DFT results

According to r2SCAN+U, HoMn2O5 (Pbam) has a stiffness matrix element C11 of 211 GPa, a stiffness matrix element C12 of 114 GPa, a stiffness matrix element C13 of 124 GPa, a stiffness matrix element C22 of 375 GPa, a stiffness matrix element C23 of 123 GPa and a stiffness matrix element C33 of 377 GPa.
At the r2SCAN+rVV10 level, C18H28N4O8 (P-1) shows a stiffness matrix element C11 of 21.9 GPa, a stiffness matrix element C12 of 11.9 GPa, a stiffness matrix element C13 of 10.5 GPa, a stiffness matrix element C22 of 17.2 GPa, a stiffness matrix element C23 of 7.1 GPa and a stiffness matrix element C33 of 20.1 GPa.
According to r2SCAN+U, Ba2Mn3(SeO3)6 (P21/c) has a stiffness matrix element C44 of 26.3 GPa, a stiffness matrix element C55 of 22.5 GPa, a stiffness matrix element C66 of 38.2 GPa, a stiffness matrix element C15 of 1.4 GPa, a stiffness matrix element C25 of 1.1 GPa and a stiffness matrix element C35 of 1.2 GPa.
At the r2SCAN meta-GGA level, FeNi4Al5 (P4/mmm) shows a stiffness matrix element C11 of 224 GPa, a stiffness matrix element C12 of 133 GPa, a stiffness matrix element C13 of 133 GPa, a stiffness matrix element C33 of 194 GPa, a stiffness matrix element C44 of 132 GPa and a stiffness matrix element C66 of 126 GPa.
At the r2SCAN meta-GGA level, Ca2SF2 (P-3m1) shows a stiffness matrix element C11 of 118 GPa, a stiffness matrix element C12 of 41.5 GPa, a stiffness matrix element C13 of 51.0 GPa, a stiffness matrix element C33 of 136 GPa, a stiffness matrix element C44 of 51.4 GPa and a stiffness matrix element C14 of 1.1 GPa.
According to r2SCAN meta-GGA, Ca3Al4Si2 (P-62m) has a stiffness matrix element C11 of 109 GPa, a stiffness matrix element C12 of 29.9 GPa, a stiffness matrix element C13 of 47.2 GPa, a stiffness matrix element C33 of 97.4 GPa and a stiffness matrix element C44 of 52.7 GPa.
At the r2SCAN meta-GGA level, Ba8Bi10O27 (R-3) shows a stiffness matrix element C15 of 8.4 GPa.
According to r2SCAN meta-GGA, Rh4Zn2InGa (P4/mmm) has a stiffness matrix element C11 of 319 GPa, a stiffness matrix element C12 of 112 GPa, a stiffness matrix element C13 of 151 GPa, a stiffness matrix element C33 of 279 GPa, a stiffness matrix element C44 of 105 GPa and a stiffness matrix element C66 of 67.9 GPa.